Calculations on a C atom (bonded to 2 H and C, and to 3 W of the surface) of intact adsorbed C2H4 on bare W(110) (coverage 0.88 per nm²) with RPBE ΔSCF on r²SCAN+rVV10 geometries (remark: not checked against measurements) yield a core-level C 1s binding-energy shift (relative to C bonded to 2 H and C in gaseous C2H4, after adding the adsorbate-free surface's work function) of -1.51 eV.